At the r2SCAN level, Se on O's site in monoclinic HfO2 [P21/c] (on the O site with 3 Hf neighbours at a mean 2.08 Å, net spin 0 μB at charge +6 and 1 μB at charge +5, in a metastable form at charge +5) (remark: it has rearranged away from the named sites; one charge is never the lowest (negative U); an unsure charge correction; this method missed its lab check) shows an ε(+6/+5) − Ev of 0.86 eV and an Ec − ε(+6/+5) of 3.73 eV. According to PBEsol ΔSCF on r2SCAN+rVV10 geometries, a surface Ga atom (bonded to 3 As, and to N of the adsorbate; 0.1 Å below the adsorbate-free surface's top heavy atom; one of 2 alike) beside the adsorbed product of the step Hf(NMe2)4 → Hf(NMe2)3* + NMe2* on clean GaAs(110) surface (coverage = 0.74/nm2) (remark: its lab check passed, but had no case like this; the product may have lower forms) has a ΔEB(Ga 2p3/2) relative to the substrate line of -0.21 eV. According to r2SCAN, the O–vacancy complex (O_N–V_N) in wurtzite aluminum nitride [#186] (energetically preferred configuration in each charge state) (remark: not checked against measurements) has an ε(+1/0) − Ev of 3.44 eV, a shift per unit pressure of the (+1/0) defect level measured from the valence band edge, ET − EV of 4 meV/GPa and a pressure coefficient of the (+1/0) transition level relative to the conduction band, as depth below the CBM of 38 meV/GPa. According to harmonic transition-state theory on r2SCAN+rVV10//rev-vdW-DF2, *H2O + *I → *HI + *OH on the mixed Al/Ni-terminated NiAl(110) surface (remark: the same calculation in rev-vdW-DF2 missed its lab check on barriers) has a base-10 logarithm of the per-site forward rate constant in s⁻¹ at 200 °C and unit coverages of -2.0, a base-10 logarithm of the per-site forward rate constant in s⁻¹ at 300 °C and unit coverages of 0.4, a base-10 logarithm of the per-site forward rate constant in s⁻¹ at 400 °C and unit coverages of 2.1 and a log10 of the backward rate constant in site⁻¹ s⁻¹ at 300 °C and unit coverages of 9.5. According to HSE06 on r2SCAN geometries, Se-doped InP (F-43m, 6.1×10²⁰ cm⁻³, 3.12% of P sites substituted) (non-SOC calculation, ordered array of charge-neutral dopants, undoped r2SCAN+rVV10 cell parameters) (remark: this method missed its lab check) has a theoretical ΔEg on doping (host-like band edges) of -0.047 eV. At the r2SCAN level, an O atom (bonded to 2 Ga and 1 Zn; 3.31 Å from the defect) at an O vacancy holding one H (charge -1; as H on metal; the missing O was bonded to 1 In, 1 Ga and 1 Zn; nearest metals Zn at 1.5 Å, Ga at 1.6 Å, In at 2.4 Å, Ga at 3.1 Å and Zn at 3.3 Å) in a-InGaZnO (In:Ga:Zn = 1:3:2) (remark: such values missed their lab check; a learned potential made the glass; the structure isn't a minimum in HSE06; metals trap two of the electrons, and in HSE06 such forms are almost never as stable as charge +1) shows a ¹⁷O QCC (C_Q) of 5.18 MHz and an electric field gradient asymmetry parameter of 0.45. At the r2SCAN ΔSCF on r2SCAN+rVV10 geometries level, a surface Al atom (bonded to 3 O and H; 0.4 Å above the adsorbate-free surface's top heavy atom) beside intact adsorbed SiHCl3 on bare α-Al2O3(0001) (coverage 0.73 per nm²) (remark: its lab check passed, but had no case like this; at best metastable, as a reacted form is lower; a bond of the surface opens) shows a ΔEB(Al 2p3/2) relative to the substrate line of 0.33 eV, an initial-state Al 2p3/2 chemical shift referenced to the substrate signal of 0.13 eV and a relaxation contribution to the Al 2p3/2 chemical shift with respect to the substrate peak of 0.20 eV. According to binary-encounter-Bethe (BEB) theory on Hartree-Fock orbitals with an ωB97M-V threshold, gaseous CdCl2 (name: cadmium dichloride) (remark: not checked against measurements) has a peak value of the total electron ionisation cross-section Q_ion of 10.2 Å² and an electron kinetic energy at the ionisation cross-section peak (E_peak) of 74 eV. According to PBE0-D3(BJ) on r2SCAN+rVV10 geometries, the reaction P-O + NH3 → P-NH2 + H-O of one molecule with one P-O bond in glassy phosphosilicate network of composition Si32P4O74 with 0.125 P atoms per Si (single site chosen for a low-energy product: bond length 1.58 Å, P under attack bound to 4 O, departing O bound to 1 P and 1 Si with a bond angle of 147°) (remark: the glass is a bond-switching model; the highest of 2 saddles; the H passes by way of another atom; a higher saddle may lie on the way) has a theoretical zone-center band gap of the transition-state supercell of 6.96 eV. At the r2SCAN level, a Ga atom (bonded to 6 O; 3.94 Å from the defect) at interstitial H (charge -1; as H on metal; nearest metals Ga at 1.7 Å, Ga at 1.8 Å, Ga at 2.6 Å, Ga at 3.2 Å and Ga at 3.4 Å) in glassy Ga2O3 (remark: such values missed their lab check; a learned potential made the glass; usually not the lowest form at this charge) shows a ⁷¹Ga quadrupole coupling C_Q (eQV_zz/h) of 11.4 MHz and an electric field gradient asymmetry parameter of 0.73. According to PBEsol ΔSCF on r2SCAN+rVV10 geometries, a surface Mo atom (bonded to 10 Mo, and to In of the adsorbate; 0.1 Å below the adsorbate-free surface's top heavy atom; one of 2 alike) beside the adsorbed product of the step InMe3 → InMe2* + Me* on bare Mo(110) (coverage 0.89 per nm²) (remark: its lab check passed, but had no case like this; the product may have lower forms) has a Mo 3d5/2 core-level binding energy (CLBE, Fermi-level reference, aligned to one measured peak) of 227.52 eV and a ΔEB(Mo 3d5/2) relative to the substrate line of -0.37 eV. According to ωB97M-V//ωB97X-D3(BJ), the gas-phase dissociation LaCl3(NCMe)⁺ → LaCl2(NCMe)⁺ + Cl (NCMe: acetonitrile) (remark: not checked against measurements) has a dissociation energy at 0 K of 1.07 eV. According to harmonic transition-state theory on RPBE//rev-vdW-DF2, the reaction SiF2(CH3)2* → SiF2CH3* + CH3* on Ru(0001) (remark: the reactant is unbound in this method, so this means little) has a log10 kf(200 °C) in s⁻¹ of -4.0, a log10 kf(300 °C) in s⁻¹ of -1.5 and a log10 kf(400 °C) in s⁻¹ of 0.3. According to HSE06 ΔSCF on r2SCAN+rVV10 geometries, a C atom (in C6H10; bonded to 2 C, and to Si of the surface) of reacted 3-hexyne (turned into C6H10Cl (with Cl from the slab, on Si)) on silicon (100) surface in the 2×1 reconstruction with one chlorine atom bonded to each dimer atom (coverage = 0.85/nm2) (remark: not checked against measurements; other products may be lower) has a core-level C 1s binding-energy shift (relative to C bonded to 2 C in gaseous hexyne) of -0.51 eV. At the rev-vdW-DF2 level, the band of the bend of CH bonded to two C and Hf (the 2nd highest in wavenumber of 6 such; one mode per cell) at the reacting site after the step O-H* + O-Hf(C5H5)(NMe2)2* → (O)2Hf(C5H5)(NMe2)* + HNMe2 (earlier: HfCp(NMe2)3 binds at O-H and loses NMe2 as HNMe2) on amorphous SiO2 surface with 4.1 OH groups per nm² (cell covering 1.5 square nanometres) (remark: not checked against measurements; one small patch, and a learned potential made the glass; the product may have lower forms) shows an out-of-plane IR intensity per cell of 0.2 km/mol. At the PBEsol on rescaled r2SCAN geometries level, the C-Cl pair (interstitial C and Cl on Cu's site) in copper [#225] (108-site cell, 2.74 Å separation, no common host neighbours, C with 5 Cu neighbours) (remark: not checked against measurements) shows a binding energy (positive for attraction) of -0.364 eV. At the PBEsol with a finer k-mesh on r2SCAN+rVV10 geometries level, a short-circuited Mo(110)/Hf0.5Zr0.5O2(001)/Mo(110) capacitor with a polar Pca2_1 film (8 cation planes thick, ordered alloy, bcc Mo strained to fit the film, abrupt single-domain model, polarization counted from cubic fluorite, polarized from bottom to top, with one O vacancy between cation planes 1 and 2 from the bottom, on a site that is fourfold in the bulk, one per 79 Å², neutral cell) (remark: not checked against measurements; the defect is spread over several sites) shows a formation energy of a vacancy with respect to O2 at 0 K, without correction of 5.45 eV. According to ωB97X-D3(BJ), gaseous IrCp2 (name: bis(cyclopentadienyl)iridium) has a Hirshfeld charge of the iridium atom of 0.11 e, a Hirshfeld charge per Cp ligand of -0.05 e, a Hirshfeld spin on Ir of 0.57 and a Hirshfeld spin population on each cyclopentadienyl ligand of 0.21. At the scalar-relativistic CCSD(T) level, the isolated neutral Se–Bi diatomic system (head-on approach along the lowest potential curve found, at the stated c.m. energy) (remark: not checked against measurements) shows a r_min(E = 300 eV) of 0.961 angstrom. According to HSE06, Zn on Ga's site next to a vacancy of O in InGaZnO4 [P2/m] (with its cations ordered, on the O site with 2 Ga + 2 Zn neighbours at a mean 1.99 Å, net spin 1 μB at charge 0 and 0 μB at charge -1) (remark: one charge is never the lowest (negative U)) has an ε(0/-1) − Ev of 2.86 eV and an Ec − ε(0/-1) of 0.16 eV. At the rev-vdW-DF2 on r2SCAN+rVV10 geometries level, the reaction Al-O + NH3 → Al-NH2 + H-O of one molecule with one Al-O bond in HfAl2O5 with an amorphous structure (one bond chosen for a low-lying TS, d(Al–O) = 1.8 Å, ∠Al–O–Al = 120° and 131° from this bond, 4 O on the attacked Al, 3 Al on the leaving O) (remark: the same calculation in r2SCAN+rVV10 missed its lab check on reaction energies; a learned potential made the glass; other bonds change too; the search is unsure in glasses with a metal; includes a lasting rearrangement of the glass) shows a reaction energy ΔE referenced to the isolated molecule and the bare glass, negative if favorable of 0.19 eV. At the PBEsol level, rock-salt MgO ((001) film clamped to the lattice of TiN, space group Fm-3m, pseudocubic axes a ≤ b) (remark: the same calculation in r2SCAN+rVV10 missed its lab check; functionals give different space groups; r2SCAN+rVV10 missed a lab check of how strain shifts anatase's soft mode) shows a soft-mode frequency along the a axis of 396 cm⁻¹, a soft phonon frequency for polarization along b of 396 cm⁻¹, a c-axis soft-mode frequency of 387 cm⁻¹, a soft-mode fraction of the ionic dielectric constant along a of 1, a relative contribution of the soft mode to the lattice dielectric constant along b of 1 and a fractional soft-mode contribution to ε_ion along c of 1. According to r2SCAN-D4//ωB97X-D3(BJ), the gas-phase dissociation n-C3F7OCH3 → CH3OCF2CFCF3 + F (parent molecule: heptafluoropropyl methyl ether) (remark: not checked against measurements) has a dissociation energy at 0 K of 4.83 eV. According to ωB97M-V//r2SCAN+rVV10, tetrakis(dimethylamido)titanium adsorbed on a full inhibitor layer of acetylacetone (enol) (bound by Hacac + NH2* → C5H7O2* + NH3; 3.4 per nm²) on amorphous Si3N4 surface with 4.3 NH2 nm⁻² and 4.3 NH nm⁻² (cell footprint 1.16 nm²) (remark: not checked against measurements; one patch of a glass that a learned potential made; the slab has a lower form) has a molecular ΔE_ads (negative for binding) of -0.82 eV. At the PBE0-D3(BJ)//ωB97X-D3(BJ) level, the reactant adduct in the vapor-phase protolysis step TiCl4 + CH3OH → Ti(CH3O)Cl3 + HCl (multiplicity: singlet) (remark: not checked against measurements) shows an enthalpy relative to the separated reactants at 298 K of -44.3 kJ/mol. According to HSE06 on r2SCAN geometries, an O atom (bonded to 3 In and 1 Ga; 3.48 Å from the defect) at interstitial H (charge -1; as a hydroxyl; nearest metals Zn at 2.2 Å, In at 2.5 Å, In at 2.7 Å, Ga at 3.3 Å and Ga at 3.3 Å) in a-InGaZnO (In:Ga:Zn = 3:1:2) (remark: such values missed their lab check; a learned potential made the glass; the structure isn't a minimum in HSE06; it may ionize in a larger cell; metals trap two of the electrons, and in HSE06 such forms are almost never as stable as charge +1; includes a lasting rearrangement of the glass) has a ¹⁷O QCC (C_Q) of -3.43 MHz. At the HSE06 on r2SCAN geometries level, an O atom (bonded to 2 In and 1 Ga; 2.99 Å from the defect) at an O vacancy (charge +2; the missing O was bonded to 1 In and 2 Ga; nearest metals Ga at 1.7 Å, Ga at 1.8 Å, In at 2.1 Å, Ga at 3.0 Å and Ga at 3.2 Å) in amorphous oxide of In and Ga in the atomic ratio 1:1 (remark: such values missed their lab check; a learned potential made the glass) shows a ¹⁷O QCC (C_Q) of 5.55 MHz. According to ωB97M-V/SMD//B3LYP-D4, the aqueous cleavage of the Si-Si bond of SiH(OH)-SiH2 in the ring SiH(OH)(SiH2)4 (a cluster model of amorphous silicon) by water (pure water, 3 explicit water molecules added, direct reaction, no adduct formed) (remark: this method missed its lab check) has a gas-phase electronic contribution to ΔG‡ at 25 °C of 81.0 kJ/mol, a continuum solvation contribution to the Gibbs energy of activation at 25 °C of -46.9 kJ/mol, a zero-point vibrational energy (ZPVE) contribution to the Gibbs energy of activation at 25 °C of 4.4 kJ/mol, a finite-temperature enthalpy correction to the Gibbs free energy barrier (without ZPVE) at 25 °C of -2.1 kJ/mol and a contribution of the entropy of activation to ΔG‡ at 25 °C (−TΔS‡) of 49.1 kJ/mol. At the ωB97X-D3(BJ) level, the gas-phase reaction HfCpCl3 + SiF(OH)(OSiH3)2 → Hf(OSiF(OSiH3)2)Cl3 + CpH (second reactant: a molecular model of a silanol beside a fluoride; surface modeled: silica) shows a length of the reacting Hf–C bond in the first reactant of 2.47 angstrom, a Mayer bond order of the reacting Hf-C bond in the first reactant of 1.82, a Hirshfeld partial charge on the Hf atom of the first reactant of 0.56 e, a separation between the H and O atoms of the second reactant's reacting bond of 0.96 angstrom and a Mayer's bond order for the reacting hydrogen-oxygen bond in the second-listed reactant of 0.93. At the LAK on r2SCAN geometries level, an O atom (bonded to 4 Zn; 3.14 Å from the defect) at an O vacancy (charge 0; the missing O was bonded to 1 In and 4 Zn; nearest metals Zn at 1.7 Å, Zn at 1.7 Å, In at 2.3 Å, Zn at 2.3 Å and Zn at 2.4 Å) in amorphous oxide of In and Zn in the atomic ratio 1:5 (remark: such values missed their lab check; a learned potential made the glass; it may ionize in a larger cell; the sign means little, as η is near 1) shows a ¹⁷O QCC (C_Q) of -2.33 MHz. At the r2SCAN+rVV10 level, a surface Ti atom (bonded to 5 N, and to O of the adsorbate; 0.1 Å below the adsorbate-free surface's top heavy atom; one of 4 alike) beside intact adsorbed Mo(CO)6 on clean TiN(100) surface (coverage = 0.86/nm2) shows a Ti-N bond length (min) of 2.04 angstrom, a Ti-N bond length (max) of 2.12 angstrom and a Ti–O bond length to the adsorbate of 2.45 angstrom. According to LAK on r2SCAN geometries, an H atom (neighbours In at 1.90 Å (which has 5 O), In at 2.18 Å (5 O), In at 2.43 Å (5 O); nearest O at 2.76 and 2.77 Å) at an O vacancy holding two H (charge +2; as one H on metal and a hydroxyl; the missing O was bonded to 4 In; nearest metals In at 2.1 Å, In at 2.2 Å, In at 2.3 Å, In at 2.6 Å and In at 3.6 Å) in amorphous In-Ga oxide (In:Ga = 2:1) (remark: such values missed their lab check, which had only other elements; a learned potential made the glass) has a C_Q(²H) of 0.041 MHz and an electric field gradient asymmetry parameter of 0.40.